Simulation summary

- MgO (Fm-3m), at 9 GPa: DFT-PBEsol bulk modulus B 194 GPa [experimental value: MgO (periclase, Fm-3m) at ambient pressure: bulk modulus = 163 GPa]